First-principles data

SevenNet-0 (machine-learned potential) run on OsCaO₂Te (P4/mmm, No. 123) finished: single-crystal elastic constant C11 = 224.4 GPa, single-crystal elastic constant C12 = 232.0 GPa, single-crystal elastic constant C13 = 56.82 GPa, single-crystal elastic constant C33 = 117.1 GPa, single-crystal elastic constant C44 = -4.81 GPa
DFT (PBE) run on TaW2Nb (F-43m) finished: average DOS within approximately ±0.2 eV of the Fermi level = 0.655 states/eV per atom, average band velocity magnitude at E_F = 7.154 10⁵ m/s